First-principles data

ScPtZn [P-62m]; hybrid DFT (HSE06); formation energy: -1.02 eV atom⁻¹
ordered SnS1.2Se0.8 [Cm], In_{Sn} (next to 6 S), 1 in every 10 substituted; r2SCAN+D3(BJ) (remark: doubtful); c-axis length: 14.32 Å
cesium hexabromouranate(IV) [Fm-3m], (111)-oriented surface, 19.1-Å-thick slab; rVV10+U (remark: doubtful: it includes the strain energy of another functional's geometry); surface energy per unit area: -0.52 J m-2
ScHf2Pt2 [P4/mbm], Ti_{Sc}, 1 in every 6 substituted; hybrid DFT (HSE06); DOS within ~0.4 eV of E_F: 0.644 states/eV per atom
Ba2Pt6GaGe [R-3m], Pt_{i}^{×}, 30-atom supercell, elemental reference states; hybrid DFT (HSE06) (remark: doubtful: it includes the strain energy of another functional's geometry); defect formation enthalpy ΔH_f: 1.17 eV
PbClI [P4/nmm], (100)-oriented surface, 7.1-Å-thick slab; hybrid DFT (HSE06); computed lowest direct band-gap energy E_dir: 3.445 eV
lead tetroxide [Pbam], Te_{Pb} (site 1 of 2), 16.7% Te-doped; hybrid DFT (HSE06); computed widest band gap in the vicinity of the Fermi level: 1.270 eV; computed HOMO-LUMO gap: 1.270 eV; vs experimental value: Pb3O4 (P42/mbc): band gap = 2.1 eV (n-type)
Sc4Pt2AgZn [R-3m], (11-20) surface, 9.3 Å film; HISS; DOS within ~0.2 eV of E_F: 0.590 states/eV per atom
HfTa2Ge2 [P4/mbm], (100) surface, 6.9 Å film; hybrid DFT (HSE06) (remark: doubtful: it includes the strain energy of another functional's geometry); surface energy per unit area: 2.47 J m-2
FePSe [P2_1/c], Te_{P}, 1 in every 12 substituted; DFT (r2SCAN); a-axis length: 5.763 Å; length of lattice vector b: 5.713 Å; c-axis length: 5.810 Å; average of the 4 shortest interatomic distances from the doping site: 2.453 Å; relative change in volume per atom: 2.605 %
Ti12PtIn3 [P4/mmm]; DFT (r2SCAN); DOS within ~0.4 eV of E_F: 1.282 states/eV per atom
CaPdAuGa2, thin (100)-oriented layer, roughly 8 angstroms thick, using the ordered phase's crystallographic axes, outermost gold atoms replaced by copper; HSEsol; electron work function: 3.67 eV
HfNb2N [P4/nmm], (100)-oriented surface, 9.7-Å-thick slab; r2SCAN+SOC; computed energy gap: 0.00 eV
TlHgInBrCl5 [P1]; LAK; hole eff. mass (directional harmonic avg.): 0.976 mₑ
HfZrSeTe3 [Cm], two-dimensional structure, 2-layer slab; vdW-DF-C09; electron work function: 4.96 eV
Ba4Ga2O [P2_1/m]; DFT (r2SCAN); DOS within ~0.4 eV of E_F: 0.709 states/eV per atom
MgPb2SSe2 [P3m1], (11-20)-oriented surface, 6.1-Å-thick slab; SCAN+rVV10; electron affinity (EA): 3.89 eV
ordered Hf0.5Zr0.5S2, V_{S}^{×} (next to 1 Hf and 2 Zr) in a sheet, 24-atom supercell; hybrid DFT (HSE06) (remark: doubtful: the moment doesn't fit the electron count, so bands are partly filled on this k-mesh); computed widest band gap in the vicinity of the Fermi level: 2.120 eV; computed HOMO-LUMO gap: 0.000 eV; net magnetic moment of the simulation cell (spin only): 1.5 Bohr magnetons; maximum local spin moment: 0.347 Bohr magnetons
MoRh2 [Pnma], (001) surface, 8.2 Å film; BEEF-vdW; DOS within ~0.2 eV of E_F: 0.836 states/eV per atom
Pt3SeTe5 [P31m], (10-10)-oriented surface, 12.1-Å-thick slab; DFT (PBEsol); electron work function: 4.86 eV
tetragonal platinum monosulfide, Ta_{Pt}, 1 in every 16 substituted; hybrid DFT (HSE06) (remark: doubtful: the moment doesn't fit the electron count, so bands are partly filled on this k-mesh); net magnetic moment of the simulation cell (spin only): 2 Bohr magnetons; maximum local spin moment: 0.933 Bohr magnetons
FrRuF6 [R-3m], (11-20)-oriented surface, 4.1-Å-thick slab; DFT (r2SCAN); surface energy per unit area: 0.10 J m-2
SrMg2PtIn [I4mm], V_{Sr}^{×}, 25-atom supercell, elemental reference states; SevenNet-l3i5 (machine-learned potential); defect formation enthalpy ΔH_f: 2.02 eV
HfSnS2Te2 [P-3m1], Sn_{Hf}^{×}, 24-atom supercell, elemental reference states; DFT (r2SCAN) (remark: doubtful: it includes the strain energy of another functional's geometry); defect formation enthalpy ΔH_f: 3.36 eV
CuGaGe [F-43m], (110) surface, 8.2 Å film; DFT (r2SCAN); electron work function: 4.57 eV
Mn3Sn [P6_3/mmc], (0001)-oriented surface, 4.2-Å-thick slab; DFT (LDA); electron work function: 4.63 eV
L10 AuCu [P4/mmm], Ge_{Au}, 25% Ge-doped; DFT (PBEsol); DOS within ~0.4 eV of E_F: 0.316 states/eV per atom
Sc5CoAg4 [P4/mmm], (110) surface, 9.2 Å film; DFT (PBEsol); electron work function: 3.59 eV
Ti4WRu3 [P4/mmm]; DFT (PBEsol); DOS within ~0.4 eV of E_F: 0.546 states/eV per atom
In3NP2 [P3m1], V_{N}^{×} (site 2 of 2), 36-atom supercell, elemental reference states; DFT (r2SCAN); defect formation enthalpy ΔH_f: 0.73 eV
Nb5Te4 [I4/m], N_{Te}, 1 in every 12 substituted; OFR2; DOS within ~0.4 eV of E_F: 0.584 states/eV per atom
MgCoZn12 [C2/m]; DFT (r2SCAN); DOS within ~0.4 eV of E_F: 0.264 states/eV per atom